DFT-PBEsol gives In3Al3N2As4 (P3m1, no. 156) a lattice constant a of 3.856 Å, a lattice constant c of 19.43 Å, a density of 4.999 g/cm³ and a mean distance to the nearest neighbour of 2.285 Å.